Simulation summary

Formula; Case; Method; Remark; Lower-bound log₁₀ uptake-rate ratio, TiN(100)/Si3N4, at 150 °C; Lower-bound log₁₀ uptake-rate ratio, TiN(100)/Si3N4, at 250 °C; Lower-bound log₁₀ uptake-rate ratio, TiN(100)/Si3N4, at 350 °C; log10(r_TiN(100)/r_Si3N4) upper bound (150 °C); log10(r_TiN(100)/r_Si3N4) upper bound (250 °C); log10(r_TiN(100)/r_Si3N4) upper bound (350 °C)
TiN(100) (bare) vs. a-Si3N4 (NH2: 4.3 nm⁻², NH: 4.3 nm⁻²); "initial uptake of RuO4 after the inhibitor trimethoxy(propyl)silane (100 Pa; a full layer wherever it stays), precursor gas at 10 Pa"; transition-state theory on r²SCAN+rVV10 (no better than guessing on published processes); "this method missed its lab check on sticking probabilities; first steps on ideal surfaces, not a film's selectivity; one patch of a glass that a learned potential made; the limits are for a further step that takes 1 s or no time; the slab has a lower form; this approach missed its lab check on selectivity"; 7.5; 6.9; 6.4; 10.4; 9.2; 8.4